compound, space group, case, theory, remark, longitudinal speed of sound in a polycrystal [km/s], transverse speed of sound in a polycrystal [km/s], elastic Debye temperature [K]
WRh2, #63, -, PBEsol, -, 5.870, 3.199, 439.8
Nb2TaMo, #225, -, SevenNet-0 (machine-learned potential), -, 4.524, 1.191, 155.6
VNiSi, #12, -, PBEsol, -, 6.761, 3.179, 465.2
Ta6RuCo, #200, -, PET-OMat-S (machine-learned potential), -, 4.478, 2.208, 287.9
CuGaTeS, #9, -, PBEsol, -, 4.503, 2.396, 283.8
Sr2YFeO6, #225, -, MACE-MPA-0 (machine-learned potential), not the ground state, 6.117, 3.306, 460.1
ZrNbMn2, #123, -, PBEsol, -, 5.955, 2.988, 407.5
Mg2LuAg, #216, -, SevenNet-l3i5 (machine-learned potential), -, 3.532, 1.782, 213.0
Rh4Sb3AsSe4, R3, -, PBEsol, -, 5.280, 2.988, 370.7
MoTa2W3, #35, -, PBEsol, -, 4.926, 2.522, 332.4
Ta3VC2, #6, -, PBEsol, -, 5.748, 3.196, 451.4
Ba7SrSi16, #6, -, PBEsol, -, 4.145, 2.416, 265.1
CsRbKAt3, #12, -, PBEsol, -, 1.843, 0.983, 87.40
Y2LuRu2In, I4/mmm, -, PBEsol, -, 4.177, 2.239, 270.7
Mo6CuAg, #200, -, PET-OMat-S (machine-learned potential), -, 4.976, 1.945, 263.4
W2Co6Al3Cu, #107, -, PBEsol, -, 6.200, 3.479, 508.6
BaSr2CaSe2S2, #10, -, PBEsol, -, 4.598, 2.674, 288.9
Ta6PtAg, #200, -, PBEsol, -, 4.520, 2.330, 301.4
CuGaC4P3N, #160, -, PBEsol, doubtful: it relaxed to a cell whose proportions differ from the given one's by over 8%, 3.154, 1.393, 161.2
HfScAu8Zn2, #2, -, PBEsol, -, 3.593, 1.597, 208.6
BaCaZnCd, #216, -, PET-OMat-S (machine-learned potential), -, 3.038, 1.766, 184.0
LiCu2Si, #225, at p = 20 GPa, PET-OMAD-S (machine-learned potential), -, 6.712, 3.415, 528.6
YPdZn, #63, -, PBEsol, -, 4.513, 2.289, 286.9
Nb6SnBi, #200, -, MACE-MPA-0 (machine-learned potential), -, 5.276, 2.959, 366.7
V3Cu, #223, -, LDA, doubtful, 6.663, 3.426, 495.9
Ir7Ru, P-6m2, -, PBEsol, -, 5.310, 2.771, 382.6
Ba4Cu3Au, P-6m2, -, HSE06, -, 2.343, 1.251, 123.4
PtRhSi, F-43m, -, MACE-MPA-0 (machine-learned potential), -, 5.067, 2.543, 343.8
Ni5Pb, #65, -, PBEsol, -, 4.814, 2.301, 334.6
NaTlSeS2, #9, -, PBEsol, -, 2.655, 1.401, 158.1
MoNi2, #227, -, EAM (force field), -, 5.189, 2.728, 388.4
Lu4SiGe3S4, #121, -, PBEsol, -, 4.719, 2.792, 346.1